Simulation summary

According to DFT-PBEsol, ordered Sn<sub>0.5</sub>Si<sub>0.5</sub>O<sub>2</sub> (space group C222<sub>1</sub>) has a bulk elastic modulus of 11 GPa. At the DFT (LDA) level, ordered AcOBr<sub>0.5</sub>Cl<sub>0.5</sub> (space group P4mm) shows a ΔE<sub>mix</sub> vs. P4/nmm AcOCl and P4/nmm AcOBr of 6.061 meV/atom. At the rVV10 level, the Sn<sub>Bi</sub> defect (next to 2 S and 4 Te) in Bi<sub>4</sub>Sb<sub>2</sub>STe<sub>8</sub> (space group P-1) (site fraction 1/8) shows a computed HOMO-LUMO gap of 0.000 eV. According to DFT-PBE, the (010) surface of CdHgZnTe3 (space group Imm2) (11.4 Å film) has an average nearest-neighbor distance of 2.744 Å, a film thickness (nucleus to nucleus) of 9.669 Å and a smallest interatomic separation of 2.622 Å. At the DFT-PBE level, AlBN<sub>2</sub>(11-20) surface (space group R3m) (film thickness 4.3 Å) shows a surface energy γ of 1.57 J m-2. According to DFT-PBE, Li<sub>2</sub>CdSnGe<sub>2</sub>(11-20) surface (space group R3m) (film thickness 8.9 Å) has a density of states within about 0.2 eV of the Fermi energy of 0.211 states/eV per atom. According to TPSS, Pb substituting for Ga (site 2 of 3) in Ga3Al5N8 (space group P3m1) (16.7% Pb) (remark: doubtful: the moment doesn't fit the electron count, so bands are partly filled on this k-mesh) has a total spin moment per cell of 0.812 μ_B and a largest local magnetic moment (spin contribution) of 0.262 μ_B. At the PBE+D3(BJ) level, Sb substituting for Mg in CaMgF4 (space group Cmmm) (1 in 4) shows a total spin moment per cell of 1 μ_B and a largest local magnetic moment (spin contribution) of 0.998 μ_B.